* silver gallium oxide in I-42d, no. 122: SevenNet-0 (machine-learned potential) (remark: doubtful: the cell is unstable against strain in DFT) elastic constant C44 14.23 GPa, Poisson's ratio (Hill average) 0.426, longitudinal speed of sound in a polycrystal 4.434 km/s, transverse speed of sound in a polycrystal 1.594 km/s, elastic Debye temperature 223.3 K
* magnesium scandium carbide MgSc2C in R-3m, no. 166: MACE-MPA-0 (machine-learned potential) elastic constant C44 16.15 GPa, Poisson's ratio (Hill average) 0.275, longitudinal speed of sound in a polycrystal 5.600 km/s, transverse speed of sound in a polycrystal 3.122 km/s, elastic Debye temperature 388.5 K
* MgZnSi2P4 in I-4: PET-MAD-S 1.6+D3(BJ) (machine-learned potential) elastic constant C44 59.97 GPa, Poisson's ratio (Hill average) 0.270, longitudinal speed of sound in a polycrystal 7.028 km/s, transverse speed of sound in a polycrystal 3.945 km/s, elastic Debye temperature 484.1 K
* gold indium antimonide Au2In2Sb in P-3m1, no. 164: PET-OMAD-S (machine-learned potential) elastic constant C44 17.36 GPa, Poisson's ratio (Hill average) 0.446, longitudinal speed of sound in a polycrystal 2.803 km/s, transverse speed of sound in a polycrystal 0.877 km/s, elastic Debye temperature 104.0 K
* cadmium tin selenide Cd2SnSe4 in I-42m, no. 121: PET-OMat-S (machine-learned potential) elastic constant C44 18.56 GPa, Poisson's ratio (Hill average) 0.277, longitudinal speed of sound in a polycrystal 2.788 km/s, transverse speed of sound in a polycrystal 1.547 km/s, elastic Debye temperature 163.0 K
* TiAg2 intermetallic in P4/nmm, no. 129: DFT-PBEsol elastic constant C44 53.44 GPa, Poisson's ratio (Hill average) 0.362, longitudinal speed of sound in a polycrystal 4.372 km/s, transverse speed of sound in a polycrystal 2.032 km/s, elastic Debye temperature 266.9 K
* SrLaRu2Ge2 in P4mm: PET-OMAD-S (machine-learned potential) elastic constant C44 31.24 GPa, Poisson's ratio (Hill average) 0.207, longitudinal speed of sound in a polycrystal 3.979 km/s, transverse speed of sound in a polycrystal 2.417 km/s, elastic Debye temperature 284.2 K
* In7P2As3Sb2 in R3m, no. 160: DFT-PBEsol elastic constant C44 21.86 GPa, Poisson's ratio (Hill average) 0.304, Vickers hardness (empirical estimate) 3.621 GPa, longitudinal speed of sound in a polycrystal 3.960 km/s, transverse speed of sound in a polycrystal 2.101 km/s, elastic Debye temperature 227.2 K
* ZrRhAg2 intermetallic in I4/mmm, no. 139: SevenNet-l3i5 (machine-learned potential) elastic constant C44 46.60 GPa, Poisson's ratio (Hill average) 0.391, longitudinal speed of sound in a polycrystal 4.127 km/s, transverse speed of sound in a polycrystal 1.745 km/s, elastic Debye temperature 224.9 K
* Ti5Pt3 intermetallic in P-4m2, no. 115: EAM (force field) elastic constant C44 19.34 GPa, Poisson's ratio (Hill average) 0.399, longitudinal speed of sound in a polycrystal 4.395 km/s, transverse speed of sound in a polycrystal 1.803 km/s, elastic Debye temperature 237.3 K
* titanium aluminum carbide Ti6Al2C in Fm-3m, no. 225: DFT-PBEsol elastic constant C44 73.63 GPa, largest spin moment on one atom 0.168 μB, Poisson's ratio (Hill average) 0.371
* NaGaS2 in I4/mcm: PET-OMat-S (machine-learned potential) elastic constant C44 4.11 GPa, highest zone-centre vibration of the computed cell 367.9 cm⁻¹, Poisson's ratio (Hill average) 0.320